Simulation summary

With r2SCAN meta-GGA, we obtain for AgZn$_{2}$GaO$_{4}$ in #121 a rms displacement along one axis at 298 K (Ag) of 0.139 Å, a rms displacement along one axis at 298 K (Zn) of 0.095 Å, a rms displacement along one axis at 298 K (Ga) of 0.083 Å and a rms displacement along one axis at 298 K (O) of 0.096 Å.
Calculations on perovskite SmMnO$_{3}$ with r²SCAN+U yield a rms displacement along one axis at 298 K (Sm) of 0.066 Å, a rms displacement along one axis at 298 K (Mn) of 0.063 Å and a rms displacement along one axis at 298 K (O) of 0.076 Å.
With r2SCAN meta-GGA, we obtain for Hf$_{3}$ZrO$_{8}$ in #2 a rms displacement along one axis at 298 K (Hf) of 0.052 Å, a rms displacement along one axis at 298 K (Zr) of 0.053 Å and a rms displacement along one axis at 298 K (O) of 0.071 Å.
With r2SCAN meta-GGA, we obtain for YMgScS$_{4}$ in #74 a rms displacement along one axis at 298 K (Y) of 0.095 Å, a rms displacement along one axis at 298 K (Mg) of 0.101 Å, a rms displacement along one axis at 298 K (Sc) of 0.094 Å and a rms displacement along one axis at 298 K (S) of 0.094 Å.